According to DFT-PBEsol, Al$_3$Ga$_2$RuSc$_3$ (space group P-62m) has a K$_0$ of 106 GPa.

According to PET-OMat-S+D3(BJ) (machine-learned potential), Ga$_6$Se$_5$S (space group Cm) has a K$_0$ of 31 GPa.

According to DFT-PBEsol, Ca$_2$NaPO (space group P4/mmm) has a K$_0$ of 66 GPa.

According to DFT-PBEsol, Ni$_2$CoMgC (space group P4/mmm) has a K$_0$ of 202 GPa.